## CoAlGe in P4/nmm
DFT-LDA results
remark: doubtful: it includes the strain energy of another functional's geometry
formation energy from the elements: -0.35 eV per atom

## Ni3Ge in I4/mmm, #139
PET-OMat-S (machine-learned potential) results
formation energy from the elements: -0.24 eV per atom
observed: Ni3Ge (Pm-3m): formation enthalpy -117 kJ/mol

## Co2Ni2InSnSb2 in Pmm2, #25
r2SCAN+rVV10 results
formation energy from the elements: -0.07 eV per atom

## Zr2Mo3Si4 in P21/c, #14
r2SCAN+SOC results
remark: doubtful: it includes the strain energy of another functional's geometry
formation energy from the elements: -0.72 eV per atom

## Pd4Ni2Ge2Si in Amm2
N12 results
remark: doubtful: it includes the strain energy of another functional's geometry
formation energy from the elements: -0.69 eV per atom

## Ba2PdS in Imma, #74
r2SCAN meta-GGA results
formation energy from the elements: -1.42 eV per atom

## Nb3Al2C in P4132
AM05 results
remark: doubtful: it includes the strain energy of another functional's geometry
formation energy from the elements: -0.51 eV per atom

## MgAgCl3 in P21/m, #11
DFT (PBEsol) results
formation energy from the elements: -1.31 eV per atom

## Sc5Rh4Sn in P4/mmm
HSE06 hybrid DFT results
remark: doubtful: it includes the strain energy of another functional's geometry
formation energy from the elements: -1.12 eV per atom

## GaGe3C3N in Pm
HSE06 hybrid DFT results
formation energy from the elements: 0.17 eV per atom

## Y3Cu4Ga4 in Immm, #71
DFT (PBEsol) results
formation energy from the elements: -0.47 eV per atom

## YMn3AlGa3O12 in R-3, #148
DFT (PBEsol) results
remark: not the ground state
formation energy from the elements: -2.16 eV per atom

## Ba4Pd4Li3AgZn4 in R3m, #160
DFT-LDA results
remark: doubtful: it includes the strain energy of another functional's geometry
formation energy from the elements: -0.37 eV per atom

## Ba2Mg2PbGe in Imma, #74
HSE06 hybrid DFT results
formation energy from the elements: -0.59 eV per atom

## TlSbO4 in Cmmm, #65
AM05 results
remark: doubtful: it includes the strain energy of another functional's geometry
formation energy from the elements: -0.89 eV per atom

## HgCd3S4 in Amm2
DFT (PBEsol) results
formation energy from the elements: -0.51 eV per atom